Calculated properties

## PdTl2Br5Cl (I4mm)
hybrid DFT (HSE06) results
remark: doubtful: the cell and its end members may not have kept one structure
energy relative to the composition-weighted average of PdTl2Cl6 and PdTl2Br6 in their Fm-3m forms: 1.285 meV per atom